Simulation summary

| Crystal | Case | Functional | Remark | Precursor-state adsorption energy before reaction (negative = bound) [eV] | E_rxn at the most stable site found (separated products vs. separated reactants) [eV] |
|---|---|---|---|---|---|
| α-cristobalite SiO2(101) terminated by 4.9 non-geminal single silanol groups per nm² | reaction O-Ni(acac)* + NH3 → O-Ni(NH2)* + Hacac (co-reactant's ligand exchange; following O-H* + Ni(acac)2 → O-Ni(acac)* + Hacac; the grafted Ni is bonded to one O and one OH of the surface), 1.63 nm² simulation cell | ωB97M-V//r²SCAN+rVV10 | not checked against measurements | -0.88 | 1.55 |